At the r2SCAN + transition-state theory level, an O vacancy in amorphous InGaZnO4 of low density (5.53 g/cm³) (168-atom sample no. 5) (remark: a learned potential made the glass; not checked against measurements; corrected for the glass's own relaxation) shows a log10 of the defect's diffusivity in cm²/s (at 100 °C, Fermi level at the conduction band minimum, with trapping at charge 0) of -20.1, a log10 of the defect's diffusivity in cm²/s (at 200 °C, Fermi level at the conduction band minimum, with trapping at charge 0) of -16.2, a log10 of the defect's diffusivity in cm²/s (at 300 °C, Fermi level at the conduction band minimum, with trapping at charge 0) of -13.6 and a log10 of the defect's diffusivity in cm²/s (at 400 °C, Fermi level at the conduction band minimum, with trapping at charge 0) of -11.8.